1. amorphous SiO₂ with a surface OH density of 4.1 nm⁻², band of the O-H stretch of hydrogen-bonded OH bonded to Si (the 3rd highest in wavenumber of 3 such; one mode per cell) at the reacting site after the step O-H* + Hf(NEtMe)4 → O-Hf(NEtMe)3* + HNEtMe, computational cell 1.5 nm² in area: r²SCAN+rVV10 (remark: not checked against measurements; one small patch, and a learned potential made the glass; the product may have lower forms) out-of-plane IR intensity per cell 370 km/mol
2. the reaction SiH(CH3)3* → SiH(CH3)2* + CH3* on Ru(0001): RPBE//rev-vdW-DF2 (remark: it probably has a faster way to split) apparent activation barrier, referenced to the gas-phase reactant 1.89 eV
3. HfO2 [Pca21], interstitial Mo: DD-RSH-CAM (remark: a lower state may be missing; a further charge may be stable; this method missed its lab check) most positive thermodynamically stable charge state 6 e, lowest stable charge state 0.00 e
4. P_In point defect close to the HfO₂/InP(001) interface, In-terminated on the InP side, 3.6 Å into the InP from interface 1, the upper cation-terminated (001) face of InP against HfO2, at a site bonded to 4 P: HSE06 (remark: one site in one model; a metastable level; includes a wider rearrangement of the stack; its depth differs with its charge; this method missed its lab check) ε(+2/+1) − E_VBM, InP 1.21 eV, energy from the +2/+1 defect transition level up to the InP CBM 0.11 eV, (+2/+1) charge transition level above the a-HfO₂ VBM 2.99 eV, CTL (+2/+1) depth below the a-HfO₂ CBM 2.56 eV, ε(+1/0) − E_VBM, InP 1.06 eV, energy from the +1/0 defect transition level up to the InP CBM 0.26 eV
5. gaseous GeF4, name: germanium tetrafluoride: binary-encounter-Bethe (BEB) theory on Hartree-Fock orbitals with an ωB97M-V threshold (remark: not checked against measurements; its ionization threshold is unsure) k_ion (Maxwellian electrons, kBT = 2 eV) 6.9e-18 m³/s, k_ion (Maxwellian electrons, kBT = 3 eV) 1.5e-16 m³/s, k_ion (Maxwellian electrons, kBT = 5 eV) 2.2e-15 m³/s, k_ion (Maxwellian electrons, kBT = 10 eV) 2.1e-14 m³/s
6. polar orthorhombic HfO₂ (space group Pca2_1) with compensating V_O on 1.56% of O sites and Al on 6.25% of cation sites, the dopants filling adjacent cation planes normal to the b axis in turn, σ = 0, Hf₃₀Al₂O₆₃ supercell: PBEsol average clamped static dielectric constant 23.0, εaa(0) at fixed strain, a being the long axis 19.1, low-frequency dielectric constant along [010], clamped cell 25.1, εcc(0) at fixed strain, c being the polar axis 24.9
7. polar Pca2₁ phase of ZrO₂ with 6.25 cat.% Lu and 6.25 cat.% Ta, unstressed, disorder represented by a single Zr₂₈Lu₂Ta₂O₆₄ quasirandom cell: PBEsol (remark: not checked against measurements) a 5.256 angstrom, unit-cell parameter b 5.051 angstrom, c 5.072 angstrom
8. Ga₅Zr₃ [No. 63], DFT-r2SCAN optimised structure, b0 < a0 < c0: r²SCAN + Boltzmann transport with a constant mean free path (remark: not checked against measurements) [ρ(B) − ρ(0)]/ρ(0) (orbital, B ⊥ J, mean of three axes, Bλ = 100 T nm) 2.9 %, [ρ(B) − ρ(0)]/ρ(0) (orbital, B ⊥ J, mean of three axes, Bλ = 1000 T nm) 58 %, longitudinal orbital magnetoresistance Δρ/ρ at Bℓ = 100 T nm, averaged over three axes 1.4 %, longitudinal orbital magnetoresistance Δρ/ρ at Bℓ = 1000 T nm, averaged over three axes 23 %